A neutral Fe-site vacancy (V_Fe) in CaFeSn3 [I4mm] (simulation box of 25 atoms) was studied in LDA, where its DOS within ~0.4 eV of E_F equals 0.727 states/eV per atom, its spin polarization around the Fermi energy equals -39.73 %, its net μ_spin per cell equals 6.164 μB and its max. atomic spin moment m_s equals 1.925 μB.
Within SCAN+rVV10, ScRh4 [I4/m] is found to have a DOS within ~0.2 eV of E_F of 0.910 states/eV per atom.